amorphous CaMgSi2O6, reaction Ca-O + H2 → Ca-H + H-O of one molecule with one Ca-O bond, at one 2.36 Å bond picked as typical, with the attacked Ca bonded to 6 O, and the leaving O to 1 Si, 1 Mg and 1 Ca at angles of 104° and 129° to the bond by transition-state theory on r²SCAN+rVV10 (remark: not checked against measurements; a learned potential made the glass; may be several orders of magnitude too high; the search is unsure in glasses with a metal; the attacked bond doesn't fully break; no tunnelling or back reaction) => log10 of the rate constant in s⁻¹ (once the molecule is beside the bond, 25 °C) -31.0, log10 of the rate per bond in s⁻¹ (in equilibrium with the gas at 1 bar, 25 °C) -38.0